Simulation summary

ZrCl4 adsorbed on a bare amorphous Al2O3 slab, not dissociated, surface concentration 0.90E14 cm-2
functional: ωB97M-V//r²SCAN+rVV10
remark: not checked against measurements; one small patch, and a learned potential made the glass; at best metastable, as a reacted form is lower in r2SCAN+rVV10
adsorption energy (negative if bound): -3.16 eV

atomic Cl on Ni2Si(100) (δ phase, axes b < a < c, Ni-terminated) precovered with 7.6 O per square nanometre, surface cell area 1.05 nm²
functional: r²SCAN+rVV10//rev-vdW-DF2
remark: the same calculation in rev-vdW-DF2 missed its lab check on clean surfaces; the surface itself rearranges; the layer has a lower arrangement that the search missed; may include a further rebuilding of the surface
adsorption energy (negative if bound): -3.71 eV

SiMe3Cl adsorbed on hydroxylated tetragonal SrTiO3(001), SrO-ended, with 3.3 OH that bridge two Sr and 3.3 lattice OH per nm², not dissociated, surface concentration 0.83E14 cm-2
functional: HSE06-D3//r²SCAN+rVV10
remark: not checked against measurements; the real surface's reconstruction is left out; the surface is metastable, as it has a lower form; at best metastable, as a reacted form is lower in r2SCAN+rVV10
adsorption energy (negative if bound): -0.75 eV

(1,5-cyclooctadiene)(ethylcyclopentadienyl)iridium adsorbed on bare Ir(111), coverage 0.63 per nm², intact
functional: vdW-DF2
remark: the same calculation in r2SCAN+rVV10 missed its lab check; partly dissociated, with a bond stretched by over 18%
adsorption energy (negative if bound): -0.88 eV

HCHO on Ru(0001) precovered with C10H14 (p-cymene) at 0.6 per nm², 1.59 nm² cell, cymene: p-cymene
functional: optB88-vdW//rev-vdW-DF2
remark: the same calculation in rev-vdW-DF2 missed its lab check on clean surfaces
adsorption energy (negative if bound): -1.44 eV

GaMe3 adsorbed on GaN(0001), with three F for every four top Ga atoms, not dissociated, surface concentration 0.95E14 cm-2
functional: r²SCAN+rVV10
remark: not checked against measurements; the slab has an unscreened polarization field; at best metastable, as a reacted form is lower in r2SCAN+rVV10; a bond of the surface opens
adsorption energy (negative if bound): -2.15 eV

Al(CH3)3 adsorbed on Mo(110) precovered with 5.3 I per nm², 1.12 nm² cell
functional: optB88-vdW//rev-vdW-DF2
remark: the same calculation in rev-vdW-DF2 missed its lab check on clean surfaces
adsorption energy (negative if bound): -0.61 eV

Ni(Me-amd)2 adsorbed on Ni/Si-terminated NiSi(111) precovered with 3.9 I per nm², 1.54 nm² cell, Me-amd: N,N'-dimethylacetamidinate
functional: RPBE//rev-vdW-DF2
remark: the same calculation in rev-vdW-DF2 missed its lab check on clean surfaces; the surface itself rearranges; the layer rearranges into a higher form than its reference, and a lower one may exist; an adsorbed state may be short-lived; it may split as it lands
adsorption energy (negative if bound): -0.22 eV
change in adsorption energy from the clean surface (positive if weaker): 2.13 eV

AlCl3/NiAl(100) (Al-terminated)
functional: r²SCAN+rVV10//rev-vdW-DF2
remark: the same calculation in rev-vdW-DF2 missed its lab check
adsorption energy (negative if bound): -2.91 eV
formation energy (against Al(s), HCl(g) and H2(g)): -6.03 eV

Hf(NEtMe)4 adsorbed on hydroxylated monoclinic HfO2(-111), with 2.3 terminal OH, 2.3 bridging OH and 2.3 H2O per nm², not dissociated, surface concentration 0.76E14 cm-2
functional: ωB97M-V//r²SCAN+rVV10
remark: not checked against measurements; at best metastable, as a reacted form is lower in r2SCAN+rVV10; a bond of the surface opens
adsorption energy (negative if bound): -1.58 eV

SiCl4 on silicon-terminated CoSi2(111) with a pre-existing acetylacetonate (acac) coverage of 3.4 per nm², 1.49 nm² cell, acac: acetylacetonate
functional: RPBE//rev-vdW-DF2
remark: the same calculation in rev-vdW-DF2 missed its lab check on clean surfaces; the surface itself rearranges; the layer rearranges into a lower form than its reference; the layer has a lower arrangement that the search missed
adsorption energy (negative if bound): 0.18 eV

RuCl4 on Al-terminated RuAl(100) with 6.5 preadsorbed CH3 per nm², surface cell area 1.07 nm²
functional: optB88-vdW//rev-vdW-DF2
remark: the same calculation in rev-vdW-DF2 missed its lab check on clean surfaces; the layer rearranges into a higher form than its reference, and a lower one may exist
adsorption energy (negative if bound): -2.73 eV
change in adsorption energy from the clean surface (positive if weaker): 4.21 eV

W(CO)6 adsorbed on hydroxylated rutile SnO2(110), with 4.7 terminal OH and 4.7 bridging OH per nm², coverage 0.78 per nm², intact
functional: HSE06-D3//r²SCAN+rVV10
remark: not checked against measurements; depends on the slab's thickness
adsorption energy (negative if bound): -0.53 eV

H2O2 on W(110) with one threefold-hollow O per two surface W atoms in a (2×1) arrangement, not dissociated, surface concentration 0.88E14 cm-2
functional: r²SCAN+rVV10
remark: not checked against measurements; at best metastable, as a reacted form is lower in r2SCAN+rVV10
adsorption energy (negative if bound): -0.90 eV

pyridine adsorbed on bare GaP(110), coverage 0.80 per nm², intact
functional: RPBE-D3//r²SCAN+rVV10
remark: the same calculation in r2SCAN+rVV10 missed its lab check
adsorption energy (negative if bound): -1.14 eV

MoO2Cl2(ads) on the clean (001) surface of tetragonal W2N isotypic with β-Mo2N, not dissociated, surface concentration 0.68E14 cm-2
functional: vdW-DF2
remark: the same calculation in r2SCAN+rVV10 missed its lab check; the surface is metastable, as it has a lower form
adsorption energy (negative if bound): -5.32 eV

PtF3 adsorbate on the Si-terminated (011) surface of PtSi (axis setting b < a < c) precovered with 12.7 Pt atoms per nm², surface cell area 1.58 nm²
functional: RPBE//rev-vdW-DF2
remark: the same calculation in rev-vdW-DF2 missed its lab check on clean surfaces; the surface itself rearranges; a bond is so stretched that an adsorbate may be little more than its pieces; the layer rearranges into a lower form than its reference; an adsorbed state may be short-lived; the layer has a lower arrangement that the search missed; the layer is metastable
adsorption energy (negative if bound): -2.79 eV

CO adsorbate on graphite(0001), not dissociated, surface concentration 0.77E14 cm-2
functional: RPBE-D3//r²SCAN+rVV10
adsorption energy (negative if bound): -0.14 eV

CH3CH2CH3/D0_23-ZrAl3(110) (Al-terminated)
functional: r²SCAN+rVV10//rev-vdW-DF2
remark: the same calculation in rev-vdW-DF2 missed its lab check
adsorption energy (negative if bound): -0.28 eV
formation energy (against CH4(g) and H2(g)): 1.23 eV

SiH3Cl adsorbed on Si-terminated MnP-type RhSi(011) (axes b < a < c) precovered with 8.8 Cl per nm², 1.58 nm² cell
functional: rev-vdW-DF2
remark: this method missed its lab check on clean surfaces
adsorption energy (negative if bound): -0.27 eV

CH3 adsorbed on Al/Co-terminated CoAl(110) precovered with 3.3 PF3 per nm², 0.91 nm² cell
functional: r²SCAN+rVV10//rev-vdW-DF2
remark: the same calculation in rev-vdW-DF2 missed its lab check on clean surfaces; the slab's lower magnetic state isn't used
adsorption energy (negative if bound): -2.37 eV
change in adsorption energy from the clean surface (positive if weaker): -0.05 eV

CH3 adsorbate on Al-terminated Al3Ti(110) bearing 17.9 Ti atoms nm⁻², surface cell area 1.4 nm²
functional: optB88-vdW//rev-vdW-DF2
remark: the same calculation in rev-vdW-DF2 missed its lab check on clean surfaces; the program warned about an electronic state
adsorption energy (negative if bound): -3.02 eV
change in adsorption energy from the clean surface (positive if weaker): -1.07 eV

MoO2 adsorbate on Si-terminated Mo3Si(110) bearing 11.8 O atoms nm⁻², surface cell area 1.35 nm²
functional: rev-vdW-DF2
remark: this method missed its lab check on clean surfaces; the surface itself rearranges; the layer rearranges into a higher form than its reference, and a lower one may exist; the layer has a lower arrangement that the search missed
adsorption energy (negative if bound): -5.27 eV
change in adsorption energy from the clean surface (positive if weaker): 0.56 eV

NH3 adsorbed on Rh(211) precovered with 2.8 CH2CHCH2 per nm², 1.07 nm² cell
functional: rev-vdW-DF2
remark: this method missed its lab check on clean surfaces
adsorption energy (negative if bound): -0.88 eV
change in adsorption energy from the clean surface (positive if weaker): 0.33 eV

GeH4/fluorinated rutile-TiO2(110) (F_t 5.2 nm⁻², F_br 5.2 nm⁻²), not dissociated, surface concentration 0.87E14 cm-2
functional: rev-vdW-DF2//r²SCAN+rVV10
remark: not checked against measurements; depends on the slab's thickness; the surface is metastable, as it has a lower form; at best metastable, as a reacted form is lower in r2SCAN+rVV10
adsorption energy (negative if bound): -0.15 eV

cyclo[CH2CH2CH2CH2CH2] adsorbed on Si-terminated HfSi(210) (axes b < c < a)
functional: RPBE//rev-vdW-DF2
remark: the same calculation in rev-vdW-DF2 missed its lab check
adsorption energy (negative if bound): 0.07 eV
formation energy (against CH4(g) and H2(g)): 4.18 eV

SiH3(NMe2) adsorbed on α-quartz SiO2(10-10) with 7.6 vicinal silanols per nm², not dissociated, surface concentration 0.76E14 cm-2
functional: rev-vdW-DF2//r²SCAN+rVV10
remark: the same calculation in r2SCAN+rVV10 missed its lab check
adsorption energy (negative if bound): -0.72 eV

WF6/fluorinated hexagonal La2O3(0001), 15.0 nm⁻² F, not dissociated, surface concentration 0.83E14 cm-2
functional: ωB97M-V//r²SCAN+rVV10
remark: not checked against measurements; one of several forms of this termination; the surface is metastable, as it has a lower form
adsorption energy (negative if bound): -0.73 eV

InMe3 adsorbed on Si(100)-(2×1), with one Br on each dimer atom, not dissociated, surface concentration 0.85E14 cm-2
functional: HSE06-D3//r²SCAN+rVV10
remark: not checked against measurements; at best metastable, as a reacted form is lower in r2SCAN+rVV10
adsorption energy (negative if bound): -0.54 eV

Si-terminated IrSi(011) (axes b < a < c) with 15.3 Si per nm² preadsorbed plus adsorbed atomic F, surface cell area 1.57 nm²
functional: r²SCAN+rVV10//rev-vdW-DF2
remark: the same calculation in rev-vdW-DF2 missed its lab check on clean surfaces; the surface itself rearranges; the layer is metastable
adsorption energy (negative if bound): -5.64 eV
change in adsorption energy from the clean surface (positive if weaker): -0.15 eV

Ni(PF3)4/Ni2Al3(10-11) (Al-terminated)
functional: RPBE//rev-vdW-DF2
remark: the same calculation in rev-vdW-DF2 missed its lab check
adsorption energy (negative if bound): 0.20 eV
formation energy (against Ni(s), HF(g), PH3(g) and H2(g)): -5.31 eV

Al(acac)I2 adsorbed on Al/Cu-terminated η2-CuAl(001) (axes b < c < a), acac: acetylacetonate
functional: optB88-vdW//rev-vdW-DF2
remark: the same calculation in rev-vdW-DF2 missed its lab check; some starts fell apart, so it may be short-lived
adsorption energy (negative if bound): -2.60 eV
formation energy (against Al(s), CH4(g), H2O(g), HI(g) and H2(g)): -1.58 eV